First-principles data

Task: estimate the DFT-LDA result for the (001) surface of diamond cubic Si (Fd-3m) (4.1 Å film, hydrogen-capped).
Answer: surface energy relative to the bulk and H2 molecules 0.350 J/m²

Q: What does DFT (PBE) give for a (110)-oriented BC8 Ge surface (10.0 Å film, hydrogen-capped)?
A: The surface energy relative to the bulk and H2 molecules is 0.411 J/m².

Task: estimate the DFT (PBE) result for a (11-20)-oriented rhombohedral SiGe surface (R-3m) (4.0 Å film, hydrogen-capped).
Answer: surface energy relative to the bulk and H2 molecules 0.220 J/m²